Within LDA, a 2D form of Ge2 S5 Sc2 (P-3m1, trigonal) (2-layer slab) is found to have a mean electron mass of 0.25 electron masses.

A 2D form of In2 Se1 Te1 (Cm, monoclinic) (2-layer slab) was studied in PBEsol+D3, where its mean electron mass equals 0.14 electron masses.

Within PBE, Ba1 Cl2 F2 Sr1 (Imma, orthorhombic) is found to have a mean electron mass of 0.59 electron masses.

Within PBE+D3(BJ), Br1 I1 Nb1 O1 (C2, monoclinic) (remark: doubtful) is found to have a mean electron mass of 0.63 electron masses.

Al1 As6 B4 Ga1 (Cm, monoclinic) was studied in PBE, where its mean electron mass equals 0.35 electron masses.

A 2D form of Ge2 S1 Se1 (Pmc2<sub>1</sub>, orthorhombic) (1 ML) was studied in PBEsol, where its mean electron mass equals 0.27 electron masses.

Al2AsSb (R3m) was studied in PBE, where its mean electron mass equals 0.09 electron masses.

Within PBE+D3(BJ), As2 Br2 Hf1 Ti1 (Pm, monoclinic) is found to have a mean electron mass of 1.12 electron masses.